Simulation summary

At the HSE06 on r2SCAN+rVV10 geometries level, wurtzite AlN co-doped with Ga (12.5% of cation sites) and Gd (12.5% of cation sites) (stress-free, one quasi-random Al36Ga6Gd6N48 cell) (remark: this method missed its lab check; 4f levels left out) shows a calculated band gap (counting any defect levels) of 4.30 eV. At the DFT-LDA level, t-Hf₀.₅Zr₀.₅O₂:Gd (P42/nmc) with 12.5% Gd on the cation sublattice and 3.12% charge-compensating V_O on the O sublattice (clamped to the polar phase's (001) plane at +2% biaxial strain, in its own lowest orientation, one quasi-random Hf14Zr14Gd4O62 cell) (remark: not checked against measurements; the tetragonal cell is distorted, and is tetragonal only on average; 4f levels left out) shows a calculated band gap (counting any defect levels) of 3.91 eV. At the HSE06 on r2SCAN+rVV10 geometries level, the polar o-phase of Hf₀.₅Zr₀.₅O₂ (Pca2₁) ((011) film at -3% biaxial strain, one quasi-random Hf16Zr16O64 cell, lowest unconstrained path found for polarization reversal in 32 formula units) shows a calculated band gap (at the transition state) of 5.41 eV. According to DFT-LDA, an α-In2Se3-type monolayer of AlInSSe2 (Se-Al-S-In-Se from the bottom) (the polar form is the one with its fourfold metal below, in the reversed form with its fourfold metal above, on the polar form's lattice) (remark: not checked against measurements) has a calculated band gap of 1.43 eV. At the HSE06 on r2SCAN+rVV10 geometries level, Ti:HfO₂ in the antipolar Pbca phase, 12.5 cation% Ti (clamped to the polar phase's (111) plane at +2% biaxial strain, in its own lowest orientation, one quasi-random Hf28Ti4O64 cell) (remark: not checked against measurements) shows a calculated band gap (counting any defect levels) of 4.47 eV. At the HSE06 on r2SCAN+rVV10 geometries level, wurtzite AlN co-doped with Ga (12.5% of cation sites) and La (12.5% of cation sites) (stress-free, one quasi-random Al36Ga6La6N48 cell, lowest unconstrained path found for polarization reversal in 48 formula units) shows a calculated band gap (at the transition state) of 3.30 eV. At the DFT-LDA level, t-phase HfO₂ (space group P42/nmc) with 12.5 cation% Al and 6.25 cation% Mo (stress-free, one quasi-random Hf26Al4Mo2O64 cell) (remark: not checked against measurements; the tetragonal cell is distorted, and is tetragonal only on average) shows a calculated band gap (counting any defect levels) of 2.19 eV. According to HSE06 on r2SCAN+rVV10 geometries, oxygen-deficient ferroelectric o-phase ZrO₂ (Pca2_1), uncompensated, O-site vacancy fraction 3.12% ((111) film at 0% biaxial strain, Zr32O62 cell, lowest unconstrained path found for polarization reversal in 32 formula units) has a calculated band gap (at the transition state) of 1.94 eV. At the DFT-LDA level, Ca₄Ti₃O₁₀ (Ruddlesden-Popper) ((001) film at +2% biaxial strain, space group Pc) (remark: not checked against measurements; the Ruddlesden-Popper cell can't hold tilts that may lower it) shows a calculated band gap of 2.50 eV. At the DFT-LDA level, a bilayer of GaSe-type Ga2SSe (Se-Ga-Ga-S from the bottom) on PtSe2 in AbC AccA stacking (sites lettered from the bottom, anions in capitals, strained to a common lattice) (remark: not checked against measurements) shows a calculated band gap of 1.14 eV. At the HSE06 on r2SCAN+rVV10 geometries level, AbC AcB-stacked antiparallel bilayer MgBr₂ (sites lettered from the bottom, anions in capitals) (remark: not checked against measurements) shows a calculated band gap of 5.92 eV. At the DD-PBE0 on r2SCAN+rVV10 geometries level, Nd/Al co-doped BaTiO₃ perovskite (2 Nd replacing Ba and 2 Al replacing Ti per 8 f.u.) (one quasi-random cell, stress-free, space group Cm) (remark: not checked against measurements; 4f levels left out) shows a calculated band gap of 3.44 eV. According to HSE06 on r2SCAN+rVV10 geometries, perovskite (BaTiO₃)_8 containing 2 substitutional Pb at Ba positions (one quasi-random cell, stress-free, space group Cm) (remark: not checked against measurements) has a calculated band gap of 3.64 eV. At the HSE06 on r2SCAN+rVV10 geometries level, an α-PbO₂-type TiO₂ supercell (16 formula units) containing 1 Bi_Ti and 1 F_O substitutional defects (lowest arrangement found, stress-free, space group P1) (remark: not checked against measurements; the α-PbO2-type cell's phonons weren't tested) shows a calculated band gap of 3.01 eV. At the r2SCAN meta-GGA level, an α-In2Se3-type monolayer of Al2Te3 (relaxed from a polar start, fourfold metal below and sixfold above) (remark: not checked against measurements) shows a calculated band gap of 1.22 eV. According to HSE06 on r2SCAN+rVV10 geometries, wurtzite Al₀.₆₇Sc₀.₃₃N co-doped with Ca (8.33% of cation sites) and Ti (8.33% of cation sites) (stress-free, one quasi-random Al24Sc16Ti4Ca4N48 cell, uniform polarization reversal through the layered hexagonal structure) has a calculated band gap (at the transition state) of 2.02 eV.